crystal  symmetry  system  method  remark  result
gas-phase reaction Bi(NEt2)3 → BiH(NEt2)2 + EtN=CHMe  -  -  transition-state theory on PBE0-D3(BJ)  not checked against measurements  log10 of the high-pressure-limit unimolecular rate constant k∞ in s⁻¹ at 200 °C -9.9; log10 of the high-pressure-limit unimolecular rate constant k∞ in s⁻¹ at 300 °C -5.8; log10 of the high-pressure-limit unimolecular rate constant k∞ in s⁻¹ at 400 °C -2.9
amorphous Si3N4, surface groups: 4.3 NH2/nm² + 4.3 NH/nm²  -  reaction [C4H6O2]H* + RuO4 → [C4H6O2]ORuO2(OH)* at a full inhibitor layer of butanoic acid (bound by nPrCOOH + NH2* → C4H7O2* + NH3; 4.3 per nm²), surface cell area 1.16 nm²  HSE06-D3(BJ)//r²SCAN+rVV10  not checked against measurements; its edge-sharing tetrahedra may be unusually reactive; its electronic state is in doubt; one patch of a glass that a learned potential made; the slab has a lower form  E_TS relative to the separated reactants 0.55 eV; activation barrier relative to the adsorbed state 1.09 eV
bare Ru(0001)  -  bis(diethylamino)silane adsorbed on a full inhibitor layer of (dimethylamino)trimethylsilane (bound by SiMe3(NMe2) → SiC5H14N* + ½ H2; 1.9 per nm²), 1.57 nm² cell  r²SCAN+rVV10  not checked against measurements; it binds more strongly between the inhibitors  energy of molecular adsorption, with negative values meaning bound -0.54 eV
amorphous In-Ga-Zn oxide (In:Ga:Zn = 1:1:2)  -  12 O atoms (those within 4 Å of the defect) at interstitial H (charge -1; as H on metal; nearest metals Zn at 1.7 Å, Ga at 1.7 Å, Zn at 2.9 Å, Zn at 3.0 Å and In at 3.3 Å)  r²SCAN  not checked against measurements; a learned potential made the glass; usually not the lowest form at this charge; includes a lasting rearrangement of the glass; without the cell's charged background, about 0.2 eV higher per unit of positive charge  initial-state ⟨E_B(defect) − E_B(no defect)⟩ for the O 1s level of the same atoms -0.14 eV
clean (110) surface of tungsten  -  reaction [C2H3O2]* + MoCl5 → Cl* + [C2H3O2]MoCl4* at a full inhibitor layer of acetic acid (bound by AcOH → C2H3O2* + ½ H2; 7.4 per nm²), less one molecule per cell,, 1.48 nm² surface unit cell, gas-phase pressure of 10 Pa  transition-state theory on rev-vdW-DF2//r²SCAN+rVV10  not checked against measurements; an upper limit; each molecule is taken to wait as the bound ion; from a constrained structure, not a true saddle; the adsorbed precursor is ionized, so this holds only at about one per cell; the true top may be higher; with estimated vibrations  log10 of the forward rate constant from the adsorbed state (s⁻¹) at 400 °C -12.4
anosovite-type Ta3N5  -  substitutional tin on the tantalum site (Sn(Ta)), occupying 8f with 6 N neighbours at an average 2.09 Å  DD-RSH-CAM  -  closest tin–nitrogen distance, charge state +3 2.03 angstrom; off-center displacement of Sn (charge state +3) 0.52 angstrom; closest tin–nitrogen distance, charge state -1 2.03 angstrom; off-center displacement of Sn (charge state -1) 0.06 angstrom
S_Sc substitutional defect at the Al3Sc(111)/Ti(0001) coincidence-lattice interface  -  substitutional Sc site, distance to interface 0.5 Å, area per solute atom 0.87 nm², surface unit cell ratio 1:4, rotation angle 0°, Ti strain -1.6% and -1.6%  r²SCAN  not checked against measurements; an idealized interface, with no sites tried inside the Ti  energy of the segregated solute minus that of the solute on a substitutional site in bulk Al3Sc -2.55 eV
Mo  No. 229  coherent (112) twin boundary  r²SCAN  not checked against measurements  planar fault energy 637 mJ/m²
bare C54-TiSi2(001)  -  N atom (bonded to 2 C and Si) of intact adsorbed SiMe2(NMe2)2, coverage 0.64 per nm²  r²SCAN ΔSCF on r²SCAN+rVV10 geometries  not checked against measurements; the thin slab distorts; the surface is metastable, as it has a lower form; the hole is probably overscreened in this small cell  N 1s CLS (reference: N bonded to 2 C and Si in gaseous BDMADMS, adsorbate-free surface WF added) -0.33 eV; final-state (screening) part of the N 1s shift (relative to N bonded to 2 C and Si in gaseous SiMe2(NMe2)2, after adding the adsorbate-free surface's work function) -1.81 eV
fluorine-passivated Si(100)-2×1 surface with a single F on every dimer atom  -  C atom (in C2H5; bonded to 3 H and C) of reacted GaEt3 (split into C4H10FGa (with F from the slab, with no bond to the surface) and C2H5 (on Si)), adsorbate coverage of 0.85 per nm²  HSE06 ΔSCF on r²SCAN+rVV10 geometries  not checked against measurements; other products may be lower  C 1s core-level shift with respect to C bound to 3 H and one C in gas-phase triethylgallium 0.23 eV
the aqueous cleavage of the In-O bond of In(OH)2(H2O)-OIn(OH)2(H2O) (a cluster model of In2O3) by HF2⁻ with NH4⁺  -  3 further explicit waters, etchant at 1 mol/L, its parts already together, a path on which the metal first binds the new group  LC-ωPBE-D3(BJ)/SMD//B3LYP-D4  this method missed its lab check; the change with temperature is unreliable; rough, as its top isn't a saddle; the metal has fewer neighbors than in many solids, so may react far more easily than its film; the metal may hold too few waters; ωB97M-V's barriers on metals are below measured ones; forms with a further bridge, which can be much lower, were left out  base-10 logarithm of the per-bond Eyring rate in s⁻¹ at 80 °C and a pre-associated etchant concentration of 1 mol L⁻¹ 7.0
a-Al2O3 (7.2 OH/nm²)  -  surface Al atom (bonded to 5 O, and to F of the adsorbate; 2.1 Å below the adsorbate-free surface's top heavy atom) beside intact adsorbed CH2F2, adsorbate coverage of 0.90 per nm²  r²SCAN ΔSCF on r²SCAN+rVV10 geometries  its lab check passed, but had no case like this; one small patch, and a learned potential made the glass; the surface is metastable, as it has a lower form  XPS chemical shift of Al 2p3/2 from the substrate component 0.91 eV; initial-state contribution to the Al 2p3/2 core-level shift relative to the substrate peak 0.70 eV; final-state (screening) contribution to the Al 2p3/2 binding energy shift from the substrate line 0.21 eV
GeH4 adsorbed on the bare (110) facet of Ta  -  coverage 0.81 per nm², reacted: split into GeH (on Ta) and 3 × H (on Ta), 3 Ge-H bonds opened  RPBE  the same calculation in r2SCAN+rVV10 missed its lab check  reactive adsorption energy from the gas (negative if exothermic) -4.26 eV
6-cation-layer free-standing (10-10) slab of hexagonal wurtzite AlN (P63mc)  -  2×1 surface unit cell, area 31 Å², NH3 adsorbed on both sides, 2 on each  r²SCAN+rVV10  the same calculation in HSE06 missed its lab check; sensitive to the arrangement of H; the k-mesh can miss a band edge  ionization energy (IE) from the bulk VBM to the mean vacuum level of the two faces 5.95 eV
gaseous Ru(CNMe)  -  name: (methyl isocyanide)ruthenium  ωB97M-V//ωB97X-D3(BJ)  the singlet is spin-contaminated, so the true gap is probably about twice this  S–T gap E_singlet − E_triplet (without ZPVE) 0.29 eV
diamond (C)  -  interstitial silver (Ag(i))  r²SCAN  -  Q_Bader(Ag), q = +1 0.72 e; Q_Bader(Ag), q = 0 0.73 e; Q_Bader(Ag), q = -1 0.62 e
a-Ta2O5 (4.7 OH/nm²)  -  reaction O-H* + Ru(EtCp)2 → O-Ru(EtCp)* + EtCpH (Ru(EtCp)2 = bis(ethylcyclopentadienyl)ruthenium) at a full inhibitor layer of (dimethylamino)trimethylsilane (bound by SiMe3(NMe2) + H* → SiC3H9* + C2H7N; 3.9 per nm²), less one molecule per cell,, 1.27 nm² surface unit cell, gas-phase pressure of 10 Pa  transition-state theory on ωB97M-V//r²SCAN+rVV10  not checked against measurements; one patch of a glass that a learned potential made; the slab has a lower form; with estimated vibrations  log10 k_r (reverse reaction, k_r in s⁻¹) at 250 °C 6.8; Arrhenius activation energy of the gaseous product's desorption step, 250 °C 0.69 eV; lg(k_des/s⁻¹) for gaseous product desorption, T = 250 °C 13.0; lg of the reactive collision probability at the surface at 250 °C -25.4
the fifth transition state in the aqueous oxidation of the Ga-P bond of Ga(OH)2(H2O)-PH2 (a cluster model of GaP) by H2O2 with H3O⁺  -  3 further explicit waters, etchant at 1 mol/L, its parts already together, multistep oxidation; at this point: Ga-P breaks  B3LYP-D4/C-PCM  -  d(Ga–P) for the bond to the leaving group 3.017 angstrom; magnitude of the imaginary wavenumber 66 cm-1
CH3Cl adsorbed on α-cristobalite SiO2(101) with 4.9 single silanols per nm²  -  coverage 0.61 per nm², intact  r²SCAN+rVV10  -  total Bader charge summed over the adsorbate atoms, net of nuclear charge 0.03 e; adsorption-induced vacuum level shift -0.08 eV
gas-phase formation of WCl4I and HCl from WCl5 and HI by protonolysis  -  -  ωB97X-D3(BJ)  -  distance between the W and Cl atoms of the reacting bond in the first reactant 2.30 angstrom; BO_Mayer(W–Cl) of the reacting bond in reactant 1 1.10; Hirshfeld charge of W in the first reactant 0.51 e; bond distance d(H–I) (reactant 2, reacting bond) 1.61 angstrom; Mayer bond order in reactant 2 of the H–I bond involved in the reaction 0.99
isolated neutral Ca–Ca atom pair  -  lowest state identified, atoms colliding head-on, vs. initial relative kinetic energy  scalar-relativistic Hartree-Fock  not checked against measurements  internuclear separation at closest approach for E = 1000 eV 0.4795 angstrom; internuclear separation at closest approach for E = 3000 eV 0.3127 angstrom
amorphous InGaZnO4 of low density (4.75 g/cm³)  -  H atom (neighbours In at 1.75 Å (which has 3 O); nearest O at 2.96 and 3.03 Å) at an O vacancy holding one H (charge +1; as H on metal; the missing O was bonded to 2 In and 1 Zn; nearest metals In at 2.1 Å, Zn at 2.5 Å, In at 2.6 Å, Zn at 2.9 Å and Zn at 3.7 Å)  LAK on r²SCAN geometries  such values missed their lab check, which had only other elements; a learned potential made the glass  NQCC C_Q for ²H 0.065 MHz; asymmetry η_Q of the quadrupole coupling tensor 0.01
adsorbed atomic nitrogen on the pristine β-Ga2O3(010) surface  -  0.73 adsorbates per nm²  rev-vdW-DF2//r²SCAN+rVV10  not checked against measurements; the surface is metastable, as it has a lower form; a bond of the surface opens  binding energy to the surface (negative if bound) -2.69 eV; E_ads (vs. ½ N2) 2.46 eV
AlF3 + BH3 → AlHF2 + BH2F (gas-phase ligand exchange)  -  -  ωB97X-D3(BJ)  -  distance between the Al and F atoms of the reacting bond in the first reactant 1.64 angstrom; BO_Mayer(Al–F) of the reacting bond in reactant 1 1.15; Hirshfeld charge of Al in the first reactant 0.86 e; bond distance d(B–H) (reactant 2, reacting bond) 1.20 angstrom; Mayer bond order in reactant 2 of the B–H bond involved in the reaction 0.98; B Hirshfeld charge (reactant 2) 0.18 e